Simulation summary

According to RPBE, the (0001) surface of Cu2ZrP2 [P-3m1] (6.1 Å film) has a density of states within about 0.2 eV of the Fermi level of 0.191 states/eV per atom. At the DFT (PBEsol) level, a (10-10)-oriented hexagonal LiC6 surface [P6/mmm] (3.7-Å-thick slab) shows a density of states within about 0.2 eV of the Fermi level of 0.183 states/eV per atom. At the DFT (PBEsol) level, a (010)-oriented orthorhombic TaWMoP3 surface [Amm2] (8.1-Å-thick slab) shows a density of states within about 0.2 eV of the Fermi level of 0.728 states/eV per atom. According to revPBE, the (110) surface of rock-salt InP [Fm-3m] (7.7 Å film) has a density of states within about 0.2 eV of the Fermi level of 0.352 states/eV per atom. At the DFT (PBEsol) level, orthorhombic ordered W0.5Mo0.5 [Cmmm] shows a density of states within about 0.2 eV of the Fermi level of 0.534 states/eV per atom and a mean Fermi velocity of 7.764 10⁵ m/s. According to revPBE, a (11-20)-oriented surface of sudburyite (PdSb) (8.1-Å-thick slab) has a density of states within about 0.2 eV of the Fermi level of 0.487 states/eV per atom. According to DFT (PBEsol), the (010) surface of VTiO4 [Cmmm] (13.0 Å film) has a density of states within about 0.2 eV of the Fermi level of 0.373 states/eV per atom, a spin polarisation near the Fermi level of 99.64 % and a largest spin moment on one atom of 0.799 μB. According to r2SCAN meta-GGA, a (001)-oriented monoclinic FeTi2S4 surface [C2/m] (5.0-Å-thick slab) (remark: doubtful) has a density of states within about 0.2 eV of the Fermi level of 0.589 states/eV per atom. At the r2SCAN meta-GGA level, a (10-10)-oriented hexagonal BaTaS3 surface [P63/mmc] (11.7-Å-thick slab) (remark: doubtful) shows a density of states within about 0.2 eV of the Fermi level of 0.231 states/eV per atom. According to DFT (PBEsol), trigonal CoZnTe2 [P-3m1] has a density of states within about 0.2 eV of the Fermi level of 0.688 states/eV per atom, a mean Fermi velocity of 4.469 10⁵ m/s, a shear modulus (Hill average) of 31.36 GPa, a Young's modulus (Hill average) of 84.24 GPa, an elastic constant C11 of 135.0 GPa and an elastic constant C12 of 71.25 GPa. At the DFT (PBE) level, a (100)-oriented B27 TiSi surface (12.9-Å-thick slab) shows a density of states within about 0.2 eV of the Fermi level of 0.528 states/eV per atom. At the DFT (PBE) level, a (111)-oriented cubic Fe surface [Fm-3m] (11.8-Å-thick slab) (remark: doubtful) shows a density of states within about 0.2 eV of the Fermi level of 1.936 states/eV per atom. According to revPBE, a (100)-oriented orthorhombic ordered Hf0.25Ti0.75 surface [Imm2] (7.5-Å-thick slab) has a density of states within about 0.2 eV of the Fermi level of 1.073 states/eV per atom. At the DFT (PBE) level, a (11-20)-oriented film of Ti (~7 Å thick, outermost Ti replaced by Ni) shows a density of states within about 0.2 eV of the Fermi level of 0.988 states/eV per atom. At the DFT (PBE) level, a (100)-oriented tetragonal TaNiAl2 surface [I-4m2] (3.7-Å-thick slab) (remark: doubtful) shows a density of states within about 0.2 eV of the Fermi level of 0.493 states/eV per atom. According to r2SCAN meta-GGA, a (111)-oriented face-centered cubic Pd surface (17.9-Å-thick slab) has a density of states within about 0.2 eV of the Fermi level of 1.987 states/eV per atom. At the r²SCAN+SOC level, the (11-20) surface of WRu [R-3m] (5.5 Å film) shows a density of states within about 0.2 eV of the Fermi level of 1.047 states/eV per atom. According to r2SCAN meta-GGA, a (010)-oriented orthorhombic Cu2GeSe3 surface (5.9-Å-thick slab) has a density of states within about 0.2 eV of the Fermi level of 0.202 states/eV per atom. At the DFT (PBEsol) level, ReFe3 [P63/mmc] shows a density of states within about 0.2 eV of the Fermi level of 1.003 states/eV per atom. At the PBE+D3(BJ) level, a free-standing 2D crystal of trigonal HfTe2 [P-3m1] (thickness 1 layer) shows a density of states within about 0.2 eV of the Fermi level of 0.289 states/eV per atom. According to PBE+D3, rhombohedral Pb2CGe [R3m] has a density of states within about 0.2 eV of the Fermi level of 0.260 states/eV per atom and a mean Fermi velocity of 5.597 10⁵ m/s. According to r2SCAN meta-GGA, a (111)-oriented cubic Al3Co surface [Pm-3m] (10.8-Å-thick slab) has a density of states within about 0.2 eV of the Fermi level of 0.444 states/eV per atom. According to DFT-LDA, a (110)-oriented orthorhombic CuIn4 surface [Ccce] (8.2-Å-thick slab) (remark: doubtful) has a density of states within about 0.2 eV of the Fermi level of 0.480 states/eV per atom. According to rev-vdW-DF2, tetragonal RuPdZnPb [P4mm] has a density of states within about 0.2 eV of the Fermi level of 0.423 states/eV per atom and a mean Fermi velocity of 4.922 10⁵ m/s.